DFT results

β-indium monoselenide, neutral O at an interstitial site (O_i), biaxially strained by -4.5% in the (0001) plane, supercell of 32 atoms, indium-rich by SevenNet-l3i5+D3(BJ) (machine-learned potential) → formation energy -0.32 eV
RuFeS4 (P2/m), neutral Ru vacancy, under +1.5% of biaxial strain in the (010) plane (on the ordered crystal's own axes), 24-atom cell, from the pure elements by PBEsol → formation energy 2.76 eV
Li3PS2Se2 (Fmm2), neutral S on the Se site (S_Se), 32-atom supercell, elemental reference states by PET-MAD-S 1.6 (machine-learned potential) → formation energy -0.40 eV
ordered W0.25Mo0.75N (P-6m2), neutral N vacancy (V_N) (next to 6 Mo), 32-atom supercell, elemental reference states by rev-vdW-DF2 (remark: doubtful: it includes the strain energy of another functional's geometry) → formation energy 1.76 eV
Al3V3C4O4 (Pm), neutral vanadium vacancy (Vac_V) (next to 2 C and 3 O), 28-atom supercell, elemental reference states by r2SCAN (remark: doubtful: it includes the strain energy of another functional's geometry) → formation energy 1.24 eV
SnGeSi (P3m1), neutral Ge vacancy (V_Ge) (next to 4 Si), 24-atom supercell, elemental reference states by SevenNet-l3i5 (machine-learned potential) → formation energy 1.26 eV
In2GaP3 (Imm2), neutral Ga vacancy (V_Ga), 30-atom supercell, elemental reference states by PBEsol → formation energy 4.28 eV
Sc3GaAlN5 (Cm), neutral N vacancy (V_N) (next to 1 Al and 5 Sc), 30-atom supercell, elemental reference states by r2SCAN → formation energy 4.31 eV
Sn3Ge4Si5 (P3m1), neutral Si vacancy (V_Si) (site 2 of 5), 36-atom supercell, elemental reference states by r2SCAN → formation energy 1.52 eV
In5AlN2Sb4 (Pm), neutral Sb vacancy (site 1 of 4), 24-atom cell, from the pure elements by MACE-MPA-0 (machine-learned potential) → formation energy 1.20 eV
Be4NiSi (F-43m), neutral Be-on-Ni antisite, 24-atom cell, from the pure elements by PBE (remark: doubtful: it includes the strain energy of another functional's geometry) → formation energy 2.34 eV
HfSn3O8 (P2/m), neutral Hf on the Sn site (Hf_Sn) (site 2 of 2), 24-atom supercell, elemental reference states by MACE-MPA-0 (machine-learned potential) → formation energy -5.41 eV
CoNiSi4 (R-3m), neutral Ni vacancy (V_Ni), 24-atom supercell, elemental reference states by SevenNet-l3i5 (machine-learned potential) → formation energy 1.57 eV
θ-alumina, neutral Al vacancy (V_Al) (4-fold site), supercell size: 30 atoms, chemical potential limit: O-rich by PBEsol → formation energy 4.61 eV
HfNb2CN2 (P-3m1), neutral Hf vacancy (V_Hf), 24-atom supercell, elemental reference states by SevenNet-0 (machine-learned potential) → formation energy 2.78 eV
germanium monosulfide (R3m), neutral Ge vacancy (V_Ge), supercell size: 32 atoms, chemical potential limit: S-rich by PBEsol (remark: doubtful) → formation energy -0.04 eV